DFT results

Crystal  Space group  Theory  Remark  Result
Sr2AgZnF8  P-1  r2SCAN meta-GGA  -  stiffness coefficient c45 -6.9 GPa; stiffness coefficient c46 2.2 GPa; stiffness coefficient c56 -6.7 GPa
Ni3Ir  Pmmn  r2SCAN meta-GGA  -  plasma energy ħω_p 4.58 eV; rms Fermi velocity ⟨v_F²⟩^(1/2) 2.91 ×10⁵ m/s; resistivity–mean free path product (ρλ) 9.53 ×10⁻¹⁶ Ω m²; lowest plasma frequency ω_p 4.15 eV; maximum plasma energy ħω_p 4.87 eV; electrical resistivity times electron mean free path (ρ·λ) for transport along the best axis 7.87 ×10⁻¹⁶ Ω m²
TaRhIr2  #123  r2SCAN meta-GGA  -  volume-normalised absorption cross-section of a small spherical particle in water over 400–700 nm 5.8 μm²/μm³; volume-normalised absorption cross-section of a small spherical particle in water over 700–1350 nm 3.6 μm²/μm³
Ba2MgAg4Ge3  P-4m2  r2SCAN meta-GGA  metallic, and in good metals electrons carry most of the heat  bulk/shear modulus ratio 2.28; longitudinal sound velocity 3.66 km/s; shear-wave speed c_s 1.93 km/s; mean sound speed 2.16 km/s; Debye temp. 224 K; glass limit of κ_lat 0.51 W/m-K